DFT results

Crystal, System, Method, Result
transition state of the gas-phase reaction Al(CH3CH(CH3)O)(CH3)2 + Si(OH)(OSiH3)3 → Al(OSi(OSiH3)3)(CH3CH(CH3)O)(CH3) + CH4, singlet path; second reactant: a molecular model of a lone silanol; surface modeled: silica, ωB97X-D3(BJ), breaking Al–C bond length 2.10 Å; MBO(Al–C) for the breaking bond 0.75; breaking H–O bond length 1.16 Å; MBO(H–O) for the breaking bond 0.45; d(Al–O) of the forming bond 1.87 Å; Mayer bond order of the developing aluminum–oxygen bond 0.64
precursor complex in the gas-phase ligand metathesis of Al(CH3)3 with AlI3 giving Al(CH3)2I and Al(CH3)I2, spin multiplicity 1, ωB97X-D3(BJ), length of the Al–C bond that is cleaved in the reaction 2.00 Å; Al–C Mayer BO (bond cleaved in the reaction) 0.88; length of the Al–I bond that is cleaved in the reaction 2.47 Å; Al–I Mayer BO (bond cleaved in the reaction) 1.16; distance between the Al and I atoms that become bonded in the reaction 5.30 Å; Mayer bond order of the Al–I bond formed in the reaction 0.00
reactant complex of the gas-phase ligand exchange Ru(C2H5)Cp(CO)2 + Al(CH3)2Cl → RuCpCl(CO)2 + Al(C2H5)(CH3)2, spin multiplicity 1, ωB97X-D3(BJ), distance between the Al and C atoms that become bonded in the reaction 4.39 Å; Mayer bond order of the Al–C bond formed in the reaction 0.00
gaseous AlMe2(GeH3)⁻, "doublet, anion of: (germyl)dimethylaluminium", ωB97X-D3(BJ), Al–C distance (center to ligand) 2.010 Å; Al–Ge distance 2.517 Å; θ_C-Al-C 111 °; C-Al-Ge bond angle 108 °
gaseous AlMe(SMe)⁺, "singlet, cation of: (methanethiolato)(methyl)aluminium", ωB97X-D3(BJ), Al–C distance (center to ligand) 1.906 Å; Al–S distance 2.096 Å; C-Al-S bond angle 178 °
transition state of the gas-phase ligand exchange NiCp2 + AlH3 → NiHCp + AlH2Cp, "triplet PES, step 1/2", ωB97X-D3(BJ), distance between the Al and C atoms that become bonded in the reaction 2.32 Å; Mayer bond order of the Al–C bond formed in the reaction 0.42
gaseous AlMe2(NiPr2)⁺, "doublet, cation of: (diisopropylamido)dimethylaluminium", ωB97X-D3(BJ), Al–C distance (center to ligand) 1.926 Å; Al–N distance 1.933 Å; θ_C-Al-C 136 °; C-Al-N bond angle 112 °
gaseous AlMeCl2(NH2Me), -, PBE0-D3(BJ), interatomic distance between the central aluminum atom and the carbon atom of the ligand 1.944 Å; interatomic distance between the central aluminum atom and the chlorine atom of the ligand 2.140 Å; interatomic distance between the central aluminum atom and the nitrogen atom of the ligand 2.010 Å; intrinsic atomic orbital (IAO) charge of the central Al atom 1.02 e; Bader charge of the central Al atom 2.40 e
the transition state of the gas-phase silylation Al(CH3)2Cl + SiH4 → Al(SiH3)(CH3)Cl + CH4, singlet path, ωB97X-D3(BJ), breaking Al–C bond length 2.09 Å; MBO(Al–C) for the breaking bond 0.68; breaking H–Si bond length 1.90 Å; MBO(H–Si) for the breaking bond 0.37; d(Al–Si) of the forming bond 2.60 Å; Mayer bond order of the developing aluminum–silicon bond 0.47
gaseous AlMe2(StBu)⁻, "doublet, anion of: (tert-butanethiolato)dimethylaluminium", ωB97X-D3(BJ), Al–C distance (center to ligand) 2.004 Å; Al–S distance 2.309 Å; θ_C-Al-C 110 °; smallest ∠(C–Al–S) 102 °; largest ∠C–Al–S 112 °
transition state of the gas-phase ligand exchange IrCp(CO)2 + AlH3 → IrH(CO)2 + AlH2Cp, reaction step 1 of 2 on the singlet potential energy surface, ωB97X-D3(BJ), distance between the Al and C atoms that become bonded in the reaction 2.40 Å; Mayer bond order of the Al–C bond formed in the reaction 0.40
pre-reactive complex for the silylation reaction AlH(CH3)2 + Si2Cl6 → AlH(SiCl3)(CH3) + SiCl3CH3 in the gas phase, spin multiplicity 1, ωB97X-D3(BJ), length of the Al–C bond that is cleaved in the reaction 1.95 Å; Al–C Mayer BO (bond cleaved in the reaction) 1.10; Si–Si distance (breaking bond) 2.32 Å; Mayer bond order of the breaking Si–Si bond 0.91; distance between the Al and Si atoms that become bonded in the reaction 3.25 Å; Mayer bond order of the Al–Si bond formed in the reaction 0.06
gaseous AlMe⁺, "doublet, cation of: methylaluminium", ωB97X-D3(BJ), Al–C distance 1.970 Å
gas-phase reaction Al(CH3)3 + B(OH)(OSiH3)2 → Al(OB(OSiH3)2)(CH3)2 + CH4, second reactant: a molecular model of boron's hydroxyl; surface modeled: silica, ωB97X-D3(BJ), "Al–C bond distance (reacting bond, first reactant) 1.96 Å; Al–C Mayer bond order in the first reactant (reacting bond) 1.05; first reactant's Hirshfeld charge on aluminum 0.59 e; H–O bond length (reacting bond, second reactant) 0.96 Å; Mayer bond order (MBO) of the reactive H–O bond in the second reactant 0.91"
gaseous Al(CF3)Cl⁻, "singlet, anion of: chloro(trifluoromethyl)aluminium", ωB97X-D3(BJ), Al–C distance 2.147 Å; Al–Cl distance 2.253 Å; C-Al-Cl bond angle 93 °
gaseous AlMe2(O2CH), -, PBE0-D3(BJ), interatomic distance between the central aluminum atom and the carbon atom of the ligand 1.944 Å; interatomic distance between the central aluminum atom and the oxygen atom of the ligand 1.936 Å; intrinsic atomic orbital (IAO) charge of the central Al atom 1.27 e; Bader charge of the central Al atom 2.39 e
gaseous AlH(CH3)Cl, -, PBE0-D3(BJ), distance from the Al center to the coordinated C atom 1.936 Å; distance from the Al center to the coordinated Cl atom 2.105 Å; distance from the Al center to the coordinated H atom 1.577 Å; intrinsic atomic orbital charge of the central Al atom 0.99 e; Bader charge on the central Al 2.29 e
the transition state of the gas-phase ligand exchange Ru(CH3)Cp(CO)2 + AlH3 → RuH(CH3)(CO)2 + AlH2Cp, "singlet path, step 2 of 2", ωB97X-D3(BJ), distance between the Al and C atoms that become bonded in the reaction 2.22 Å; Mayer bond order of the Al–C bond formed in the reaction 1.96
gas-phase reaction Al(CH3CH(CH3)O)(CH3)2 + SiH3OH → Al(CH3CH(CH3)O)(OSiH3)(CH3) + CH4, "second reactant: a molecular model of a lone silanol, in its smallest model; surface modeled: silica", ωB97X-D3(BJ), "Al–C bond distance (reacting bond, first reactant) 1.95 Å; Al–C Mayer bond order in the first reactant (reacting bond) 1.08; first reactant's Hirshfeld charge on aluminum 0.61 e; H–O bond length (reacting bond, second reactant) 0.96 Å; Mayer bond order (MBO) of the reactive H–O bond in the second reactant 0.94"
gaseous AlMe2(OPh), -, PBE0-D3(BJ), interatomic distance between the central aluminum atom and the carbon atom of the ligand 1.945 Å; interatomic distance between the central aluminum atom and the oxygen atom of the ligand 1.712 Å; intrinsic atomic orbital (IAO) charge of the central Al atom 1.28 e; Bader charge of the central Al atom 2.36 e
gas-phase reaction Al(CH3)3 + cyclo[OSiH2OSiH2OSiH2] → Al(OSiH2OSiH2OSiH2CH3)(CH3)2, second reactant: a molecular model of a siloxane ring of three Si; surface modeled: silica, ωB97X-D3(BJ), "Al–C bond distance (reacting bond, first reactant) 1.96 Å; Al–C Mayer bond order in the first reactant (reacting bond) 1.05; first reactant's Hirshfeld charge on aluminum 0.59 e; Si–O bond length (reacting bond, second reactant) 1.64 Å; Mayer bond order (MBO) of the reactive Si–O bond in the second reactant 1.11; Hirshfeld charge q(Si) at the reaction centre of the second reactant 0.51 e"
gas-phase silylation reaction AlH(CH3)2 + Si2Cl6 → AlH(SiCl3)(CH3) + SiCl3CH3, -, ωB97X-D3(BJ), "Al–C bond distance (reacting bond, first reactant) 1.95 Å; Al–C Mayer bond order in the first reactant (reacting bond) 1.06; first reactant's Hirshfeld charge on aluminum 0.55 e; reactive silicon–silicon bond length in the second reactant 2.31 Å; MBO(Si–Si) for the reacting bond in the second reactant 0.90; Hirshfeld charge q(Si) at the reaction centre of the second reactant 0.24 e"
reactant complex of the gas-phase ligand exchange Ru(EtCp)(dmpd) + AlH3 → RuH(dmpd) + AlH2(EtCp), "singlet; dmpd: 2,4-dimethylpentadienyl", ωB97X-D3(BJ), distance between the Al and C atoms that become bonded in the reaction 2.84 Å; Mayer bond order of the Al–C bond formed in the reaction 0.09
the transition state of the gas-phase reaction Al(CH3CH(CH3)O)(CH3)2 + HOSiH2OSiH2OH → Al(OSiH2OSiH2OH)(CH3CH(CH3)O)(CH3) + CH4, "singlet path, step 1 of 2; path: direct proton transfer from the second OH; second reactant: a molecular model of a pair of neighbouring silanols; surface modeled: silica", ωB97X-D3(BJ), length of the Al–C bond that is cleaved in the reaction 2.10 Å; Al–C Mayer BO (bond cleaved in the reaction) 0.74; H-O distance (shorter bond that the reaction breaks) 0.98 Å; H-O Mayer bond order (shorter bond that the reaction breaks) 0.86; H-O distance (longer bond that the reaction breaks) 1.16 Å; H-O Mayer bond order (longer bond that the reaction breaks) 0.43
reactant complex of the gas-phase ligand exchange Ir(MeCp)(chd) + AlCl3 → Ir(chd)Cl + Al(MeCp)Cl2, "singlet; chd: 1,3-cyclohexadiene", ωB97X-D3(BJ), distance between the Al and C atoms that become bonded in the reaction 2.21 Å; Mayer bond order of the Al–C bond formed in the reaction 0.53
gas-phase reaction Al(CH3)3 + Si(O)(OSiH3)2 → Al(OSi(CH3)(OSiH3)2)(CH3)2, "second reactant: a molecular model of a silanone, which is an Si=O; surface modeled: silica", ωB97X-D3(BJ), "Al–C bond distance (reacting bond, first reactant) 1.96 Å; Al–C Mayer bond order in the first reactant (reacting bond) 1.05; first reactant's Hirshfeld charge on aluminum 0.59 e"
insertion channel of the gas-phase SiF2 + Al(CH3)3 reaction leading to Al(SiF2CH3)(CH3)2, -, ωB97X-D3(BJ), separation in the product of the aluminum and carbon atoms whose bond was cleaved 3.74 Å; MBO(Al···C) for the cleaved bond in the product 0.00; length of the newly formed Al–Si bond in the product 2.46 Å; Mayer bond order (MBO) of the newly formed Al–Si bond in the product 0.87; length of the newly formed Si–C bond in the product 1.86 Å; Mayer bond order (MBO) of the newly formed Si–C bond in the product 1.11
reactant complex for Al(CH3)3 + cyclo[OSiH2OSiH2OSiH2] → Al(OSiH2OSiH2OSiH2CH3)(CH3)2 in the gas phase, singlet; second reactant: a molecular model of a siloxane ring of three Si; surface modeled: silica, ωB97X-D3(BJ), length of the Al–C bond that is cleaved in the reaction 1.98 Å; Al–C Mayer BO (bond cleaved in the reaction) 1.00; length of the Si–O bond that is cleaved in the reaction 1.68 Å; Si–O Mayer BO (bond cleaved in the reaction) 0.93; distance between the Al and O atoms that become bonded in the reaction 2.03 Å; Mayer bond order of the Al–O bond formed in the reaction 0.35
the product complex of the gas-phase ligand exchange Ir(MeCp)(chd) + Al(CH3)3 → Ir(CH3)(chd) + Al(MeCp)(CH3)2, "singlet; chd: 1,3-cyclohexadiene", ωB97X-D3(BJ), distance between the Al and C atoms that become bonded in the reaction 2.19 Å; Mayer bond order of the Al–C bond formed in the reaction 0.70
Al(C2H5)3 + N2H4 → Al(NH2NH)(C2H5)2 + C2H6 (gas-phase protonolysis), -, ωB97X-D3(BJ), "Al–C bond distance (reacting bond, first reactant) 1.96 Å; Al–C Mayer bond order in the first reactant (reacting bond) 1.03; first reactant's Hirshfeld charge on aluminum 0.57 e; H–N bond length (reacting bond, second reactant) 1.02 Å; Mayer bond order (MBO) of the reactive H–N bond in the second reactant 0.99"
gaseous AlMe(NMe2)2⁺, "doublet, cation of: bis(dimethylamido)(methyl)aluminium", ωB97X-D3(BJ), Al–C distance (center to ligand) 1.920 Å; minimum center–ligand bond length r(Al–N) 1.743 Å; longest centre–ligand distance r_max(Al–N) 1.945 Å; smallest ∠(C–Al–N) 113 °; largest ∠C–Al–N 136 °; θ_N-Al-N 111 °
transition state of the gas-phase ligand exchange Ru(EtCp)2 + Al(CH3)3 → Ru(EtCp)(CH3) + Al(EtCp)(CH3)2, reaction step 1 of 2 on the singlet potential energy surface, ωB97X-D3(BJ), distance between the Al and C atoms that become bonded in the reaction 2.34 Å; Mayer bond order of the Al–C bond formed in the reaction 0.40